First-principles data

NaAsP2O8 (space group C2/m, monoclinic) by HSE06 hybrid DFT => theoretical electronic band gap 4.56 eV